formula  space group  case  method  result
Ni<sub>2</sub>P<sub>2</sub>S<sub>3</sub>Te<sub>3</sub>  Cm  -  DFT-LDA  softest optical mode frequency at q = 0 (negative if unstable) 61.98 cm-1
Ti2MnCo  P4/mmm  (110) surface, 4.2 Å film  DFT (PBE)  near-Fermi-level density of states (DOS, window half-width ≈ 0.2 eV) 1.217 states/eV per atom; spin polarization around the Fermi energy -26.95 %; largest single-site spin moment (m<sub>max</sub>) 1.984 Bohr magnetons